Simulation summary

InAl4Sb5 in I-4m2, -0.8% isotropic strain within the (001) plane
functional: GGA-PBEsol
remark: without LO-TO splitting
highest Γ-point phonon frequency: 332 cm⁻¹

2H-TaSe2 in P63/mmc, +1.6% uniaxial strain along [1-100], other dimensions held
functional: DFT-LDA
density of states within about 0.2 eV of the Fermi energy: 0.849 states/eV per atom

RbBaP in F-43m
functional: GGA-PBEsol
remark: doubtful
mh* (harmonic average over directions): 1.122 m_0

H4SnNCl3 in R3
functional: GAM
computed Eg: 2.66 eV

CuCNSe in P63mc
functional: GGA-PBEsol
atomic volume: 19.2 Å³ per atom

BiSbO4 in P1
functional: BEEF-vdW
remark: doubtful
effective mass of electrons: 1.15 m_0

MnNbVO6 in P1
functional: r²SCAN
net spin moment: 0.56 μB per atom

HgZn3Se2Te2 in R3m
functional: SCAN+rVV10
computed Eg: 0.00 eV